DFT results

ordered Cd<sub>0.4</sub>Zn<sub>0.6</sub>Se<sub>0.6</sub>Te<sub>0.4</sub> (R3m) was studied in SevenNet-0 (machine-learned potential), where its formation enthalpy equals -0.6 eV atom⁻¹.
In<sub>2</sub>Pb<sub>3</sub>S<sub>3</sub>Te<sub>3</sub> (R3m) was studied in MS1 (remark: doubtful: it includes the strain energy of another functional's geometry), where its formation enthalpy equals -0.3 eV atom⁻¹.